Within r²SCAN, carbon in an interstitial position in Cu (Fm3̄m) (lowest-energy site, C coordinated by 6 Cu) is found to have a shortest carbon-copper distance of 1.91 Å and a distance between the C atom and the closest Cu site of the perfect lattice of 1.79 Å.